PtSnTe4 (#10), -1% biaxial strain in the (010) plane / rev-vdW-DF2 / mean atomic volume: 28 A^3/atom
AlBP2 (#164) / PBE+D3(BJ) / volumetric mass density: 2.910 g/cm3 / mean nearest-neighbour (NN) spacing: 2.109 Å / a: 3.249 Å / c lattice constant: 12.45 Å / mean P-site bond distance (CN = 3): 2.184 Å
GeSi2 (#12), -4.5% biaxial strain in the (001) plane / SevenNet-0 (machine-learned potential) / mean atomic volume: 20 A^3/atom
SiGe5N8 (#6), +0.75% shear strain between [010] and [001] / PET-OMat-S (machine-learned potential) / energy difference ΔE with respect to the unstrained lattice: 0.162 meV atom⁻¹ / tangential stress: 0.543 GPa
NbWMo2S8 (Imm2), +1% biaxial strain in the (010) plane / vdW-DF / mean density of states in a window of roughly ±0.4 eV centred on EF: 0.239 states/eV per atom / energy difference ΔE with respect to the unstrained lattice: 2.875 meV atom⁻¹ / mean biaxial stress (tension positive): 2.238 GPa
Bi2Pb2Ba (#164) / PBE+D3(BJ) / formation energy per atom: -0.3 eV atom⁻¹
TaTiS2Te2, 2D sheet, +1% biaxial strain in its plane / PBE / E_vac − EF: 4.6 eV
TaNbC2 (Ama2) / rev-vdW-DF2 (remark: doubtful: it includes the strain energy of another functional's geometry) / energy difference ΔE with respect to the P-6m2 arrangement having 25% dissimilar-atom pairs: 0.346 meV atom⁻¹
TiGe (#194) / LDA / mean atomic volume: 20 A^3/atom
Co2TaAs (#141) / PBE / formation energy per atom: -0.2 eV atom⁻¹
Sn8CaBa7O24 (#221) / rigid-ion Morse (force field) / mean atomic volume: 14 A^3/atom
Ni6Pt5Mn (#123), -1% biaxial strain in the (001) plane / PBEsol / mean density of states in a window of roughly ±0.4 eV centred on EF: 1.449 states/eV per atom / degree of spin polarisation around EF: -20.70 % / largest atomic spin magnetic moment: 3.307 μ_B / energy difference ΔE with respect to the unstrained lattice: 1.848 meV atom⁻¹ / mean biaxial stress (tension positive): -2.588 GPa
CdInLi2 (#225), at 2 GPa / PBEsol / mean density of states in a window of roughly ±0.2 eV centred on EF: 0.267 states/eV per atom / arithmetic mean of the Voigt and Reuss shear moduli: 27.11 GPa / isotropic Young's modulus in the Voigt–Reuss–Hill (VRH) scheme: 68.03 GPa / C11: 60.85 GPa / C12: 38.92 GPa / C44: 48.88 GPa
GaBP2 (P-4m2) / r2SCAN / hole effective mass mh* harmonically averaged over directions: 0.244 m_0
Cd4SeTe3 (#160), at 6 GPa / Stillinger-Weber (force field) / mean atomic volume: 29 A^3/atom
GeSb2Te4, 2D sheet / MS2 (remark: doubtful) / E_vac − E_CBM: 4.7 eV